monolayer MoS₂ with an adsorbed Re_6 cluster, putative global minimum, unreacted with the surface
functional: PBEsol
remark: the same calculation in r2SCAN+rVV10 missed its lab check
energy per atom above the bulk-metal reference: 3.08 eV
binding energy per atom relative to free atoms (positive = bound): 5.71 eV